{"compound": "Sr2Sn3O8", "space_group": "C2/m", "method": "r2SCAN+D3(BJ)-ATM", "average volume per atom [A^3/atom]": 15}